According to r²SCAN+U (on a learned potential's structures, which DFT didn't relax again where its forces were small, with any size correction from that potential's own relaxations), Mg3FeO4 (Pm-3m) (ion: H, by: interstitial, directions: 3) has a 3D migration barrier of interstitial H of 0.43 eV.